compound & symmetry & method & result \\
\hline
Fm-3m HoAs(100) on R3c BaB2O4(11-20) & - & r2SCAN+rVV10 & minimum atom–atom distance between film and substrate 2.16 Å; dipole-induced potential shift at the interface 2.05 eV \\
Zn2Y2Te & #187 & DFT-r2SCAN & G 37 GPa; Young's modulus E 95 GPa \\